Formula  Symmetry  Case  Theory  Remark  Defect formation energy [eV]
HfTaC2  R-3m, No. 166  V_C (q = 0) center, 28-atom cell, from the pure elements  PET-OMAD-S (machine-learned potential)  -  1.4
LiSb  P4/mmm  neutral H interstitial, 32-atom cell, Li-rich  r²SCAN  doubtful  0.9
CuAlCr4S8  I-4m2, No. 119  Cu_S (q = 0) center (next to 1 Al and 3 Cr), 28-atom cell, from the pure elements  PBEsol  doubtful: it includes the strain energy of another functional's geometry  3.9
HfTiN  Cmmm  neutral Ti-on-Hf antisite, 24-atom cell, from the pure elements  WC  doubtful: it includes the strain energy of another functional's geometry  0.2
SrAu2O4  I41/a  neutral Au vacancy, 28-atom cell, from the pure elements  optB88-vdW  doubtful: it includes the strain energy of another functional's geometry  4.3
CdZn2O3  P3m1, No. 156  V_O (q = 0) center (site 4 of 6), 36-atom cell, from the pure elements  MACE-MPA-0+D3(BJ) (machine-learned potential)  -  3.9
TaW2N3  P-6m2, No. 187  V_N (q = 0) center (next to 6 W), 24-atom cell, from the pure elements  PET-OMAD-S (machine-learned potential)  -  0.6
Ge3Si2C  P3m1  neutral Si-on-C antisite, 24-atom cell, from the pure elements  r²SCAN  -  -2.4
LiCu3  Fmmm  neutral Cu vacancy (site 1 of 2), under -0.5% of biaxial strain in the (110) plane, 32-atom cell, Cu-rich  RPBE  -  1.0
HfSi5N8  I-4, No. 82  V_Si (q = 0) center (site 2 of 2), 28-atom cell, from the pure elements  r²SCAN  doubtful: the cell, or its vacuum, may be too small for this result  8.2
Hf3S2Se2Te2  -  neutral Te vacancy in a sheet, 27-atom cell, from the pure elements  PET-OMat-S (machine-learned potential)  -  2.2
LiAl5O8  Pmna  neutral Al vacancy (site 3 of 3), 28-atom cell, from the pure elements  PBEsol  -  12.4
cubic perovskite potassium nickel trifluoride  -  V_K (q = 0) center, 40-atom cell, from the pure elements  r²SCAN+rVV10  -  5.5
GaAl2PAs2  Cm, No. 8  Cu_i (q = 0) center, 36-atom cell, from the pure elements  PBEsol  -  1.8
ordered Zr0.5Ti0.5Si2  F222, No. 22  V_Zr (q = 0) center, 36-atom cell, from the pure elements  PBE  -  3.9
orthorhombic cadmium stannate  -  V_Cd (q = 0) center, 28-atom cell, from the pure elements  r²SCAN  doubtful: it includes the strain energy of another functional's geometry  5.3
TiZrPTe2  -  neutral Te vacancy (next to 1 Ti and 2 Zr) in a sheet, 20-atom cell, from the pure elements  PET-MAD-S 1.6 (machine-learned potential)  -  2.2
zinc-blende gallium arsenide  -  As_Ga (q = 0) center, 32-atom cell, Ga-rich  LDA  -  2.8
ordered AlP0.2Sb0.2As0.6  P1, No. 1  V_Al (q = 0) center (next to 2 As and 2 P), 30-atom cell, from the pure elements  SevenNet-0+D3(BJ) (machine-learned potential)  -  2.7
Ti4CN  Cmmm, No. 65  V_Ti (q = 0) center (next to 1 C and 2 N), 24-atom cell, from the pure elements  r²SCAN  doubtful: it includes the strain energy of another functional's geometry  4.1
α-beryllium sulfate  -  Be_i (q = 0) center, 30-atom cell, from the pure elements  PBEsol+D3  doubtful: it includes the strain energy of another functional's geometry  -0.1
Ga3AlAs4  Pm  neutral As vacancy (site 2 of 4), 32-atom cell, from the pure elements  WC  doubtful: it includes the strain energy of another functional's geometry  3.5
In2AlN3  Cm, No. 8  V_N (q = 0) center (site 4 of 6), 24-atom cell, from the pure elements  PBE+D3  doubtful: it includes the strain energy of another functional's geometry  1.2
Be12Pt  I4/mmm, No. 139  C_i (q = 0) center, 52-atom cell, Pt-rich  r²SCAN  -  3.3
BaYCu2O5  P4/mmm, No. 123  V_O (q = 0) center (site 2 of 2), 36-atom cell, from the pure elements  PBE  -  0.7
ordered PbZr0.5Ti0.5O3  I4mm, No. 107  V_O (q = 0) center (next to 1 Zr), 30-atom cell, from the pure elements  MACE-MPA-0 (machine-learned potential)  -  4.8
Hf3Ti2Ga3  P63/mcm, No. 193  Ti_Ga (q = 0) center, 32-atom cell, from the pure elements  AM05  doubtful: it includes the strain energy of another functional's geometry  1.8
Cd5ZnS6  P3m1, No. 156  V_S (q = 0) center (site 3 of 6), 48-atom cell, from the pure elements  PET-OMat-S+D3(BJ) (machine-learned potential)  -  3.0
NiCu3Al4  Pmmm, No. 47  V_Cu (q = 0) center (14-fold site), 32-atom cell, from the pure elements  PET-MAD-S 1.6 (machine-learned potential)  -  0.2
CuAl3  P-3m1  neutral Al vacancy (next to 9 Al and 3 Cu), 36-atom cell, Cu-rich  PBEsol  -  0.9
YInN2  P4/mmm  neutral Y interstitial, 32-atom cell, from the pure elements  PBE  doubtful  2.2
TaMoTe4  P-6m2, No. 187  Mo_Te (q = 0) center (next to 3 Mo), 24-atom cell, from the pure elements  rev-vdW-DF2  -  4.0